Compound & Symmetry & Case & measured & Method & Formation energy [eV per atom] \\
\hline
Sn₅InLi & No. 119 & - & - & r²SCAN & -0.10 \\
thorium(IV) oxide & No. 225 & - & formation enthalpy -291.6 kcal/mol (298 K) & HSE & -4.03 \\
AgLi₂AsSe₄ & No. 121 & - & - & r²SCAN & -0.60 \\
kravtsovite (Ag₂PdS) & - & - & - & r²SCAN & -0.20 \\
YbHF & No. 129 & - & - & r²SCAN & -2.30 \\
IrCoFe₂ & No. 44 & non-spin-polarized & - & r2SCAN+rVV10 & 0.75 \\
Ag₂SrO₄ & No. 88 & - & - & GGA-PBEsol & -1.05 \\
Li5Fe3O8 & R-3m & - & - & r2SCAN+U & -1.85 \\
Ti2RuPd & Fm-3m & - & - & GGA-PBE & -0.56 \\
LaCa₂Ge₂Si₂ & No. 115 & - & - & r²SCAN & -0.71 \\
Lu₂NbO₆H & No. 14 & - & - & r²SCAN & -3.15 \\
aluminium antimonate & No. 65 & - & - & r²SCAN & -2.31 \\